ThCrS3 (Pnma) by r2SCAN and HSE06 -> highest polar longitudinal frequency 372 cm-1